Simulation summary

Formula & Space group & Case & Theory & Remark & Result \\
\hline
Ti5Ru4Pd & P4/mmm & - & PET-OMat-S (machine-learned potential) & - & lowest zone-center optical phonon frequency (negative if imaginary) 61.61 cm-1 \\
trigonal ordered Ga0.75Al0.25Te0.25Se0.75 & P3m1 & neutral point defect v_Se (site 1 of 6), 64 atoms/cell & DD-r2SCANH & doubtful: the cell, or its vacuum, may be too small for this result & calculated largest Eg near the Fermi energy 1.610 eV; calculated HOMO-LUMO gap 1.610 eV \\
tetragonal Ti5Se4 & I4/m & (001)-oriented surface, 3.4 Å thick film & HSEsol & doubtful: the gap is so narrow that the bands may be crossed or inverted & calculated bandgap 0.10 eV \\
rhombohedral V2CS & R-3m & neutral point defect Va_C, 28 atoms/cell & DFT-LDA & - & near-Fermi-level density of states (DOS, window half-width ≈ 0.4 eV) 0.692 states/eV per atom \\
tetragonal TaPtZn2 & P4mm & - & r2SCAN+rVV10+SOC & - & formation energy -0.35 eV atom⁻¹ \\
BaAuCu & P-6m2 & Cd substituting for Au, 1 in 8 & r2SCAN+SOC & doubtful & near-Fermi-level density of states (DOS, window half-width ≈ 0.4 eV) 0.439 states/eV per atom \\
tetragonal ordered W1.5Mo0.5Cr & P4/mmm & (110)-oriented surface, 8.6 Å thick film & r²SCAN & - & specific surface energy 3.36 J/m² \\
1T-CrTe2 & - & 2D form, 1L & rev-vdW-DF2 & - & near-Fermi-level density of states (DOS, window half-width ≈ 0.2 eV) 0.677 states/eV per atom; spin polarisation in the vicinity of the Fermi level 70.16 %; highest spin moment of any atom 2.643 Bohr magnetons \\